Within r²SCAN on r²SCAN+rVV10 geometries, a C atom (in C4H15HfN2O3Si; bonded to 3 H and N; C-N 1.47 Å; one of 3 alike) of the adsorbed product of the step Hf-O-H* + SiH(NMe2)3 → Hf-O-SiH(NMe2)2* + HNMe2 (earlier: HfCl4 binds at O-H and loses Cl as HCl, then H2O replaces the grafted group's Cl with OH, releasing HCl (three times)) on hydroxylated α-cristobalite SiO2(101) (single silanols, 4.9 OH/nm²) (surface coverage 0.61 nm⁻²) (remark: the product may have lower forms) is found to have a ground-state Bader charge of C of 0.30 e, a QTAIM charge of C in the presence of the core hole, including the hole's charge of -0.79 e, a gain in QTAIM electron population of the adsorbate due to the core hole (exaggerates the charge transfer) of 0.10 and a range (max − min) of C 1s shifts over like atoms in the initial-state approximation of 0.22 eV.